First-principles data

| Compound | Space group | System | Method | Surface energy [J/m²] |
|---|---|---|---|---|
| Be₈Sn₈SbAs₁₂P₃ | C2 | (101̄) surface | r²SCAN | 0.8 |
| Nb36MnSi23 | Pmm2 | (201) surface, no spin | GGA-PBEsol | 2.5 |